Simulation summary

PBE+D3(BJ) gives a neutral O interstitial in Te11Se in P1 (36-atom cell, Te-rich) (remark: doubtful: it includes the strain energy of another functional's geometry) a formation energy of -0.46 eV.